First-principles data

wurtzite AlN (P63mc), C on N's site, charge +2, spin 1/2, about Cs symmetry, nucleus: N with 1 C at 1.59 Å and 3 Al at 1.81 to 2.01 Å, 1.59 Å from the atom with the most spin by r2SCAN on HSE06 geometries (remark: this charge is never the stable one; the ground state is unsure) → ¹⁴N nuclear quadrupole coupling constant 4.59 MHz, Voronoi atomic spin population ρ 0.091 electrons
wurtzite GaN (P63mc), Co on Ga's site, charge -1, spin 3/2, about C3v symmetry, nucleus: N with 3 Ga at 1.91 Å and 1 Co at 2.03 Å, 2.03 Å from the atom with the most spin, mean of 4 alike by r2SCAN on HSE06 geometries → ¹⁴N nuclear quadrupole coupling constant -1.03 MHz, Voronoi atomic spin population ρ 0.080 electrons
β-Si3N4, C(Si)–B(Si) center, charge +1, spin 1, about Cs symmetry, nucleus: N with 1 B at 1.61 Å and 1 Si at 1.81 Å, with the most spin by r2SCAN on HSE06 geometries → ¹⁴N nuclear quadrupole coupling constant -2.89 MHz, Voronoi atomic spin population ρ 1.478 electrons
Si2N2O (Cmc21), Fe on Si's site, charge 0, spin 2, about C1 symmetry, nucleus: N with 2 Si at 1.73 Å and 1 Fe at 1.81 Å, 1.81 Å from the atom with the most spin by PBEsol on HSE06 geometries (remark: the sign means little, as η is near 1) → ¹⁴N nuclear quadrupole coupling constant 1.02 MHz